Calculations on Sn₂W₂SSe₇ (No. 156) with revPBE (remark: doubtful: it includes the strain energy of another functional's geometry) yield a formation energy of -0.15 eV atom⁻¹.
With GGA-PBE, we obtain for VSr₂BaAs₃ (No. 64) a formation energy of -0.90 eV atom⁻¹.
Calculations on Co₂Pd (No. 164) with GGA-PBEsol yield a formation energy of 0.09 eV atom⁻¹.
With rev-vdW-DF2, we obtain for cubic double perovskite OsCdBa₂O₆ a formation energy of -2.04 eV atom⁻¹.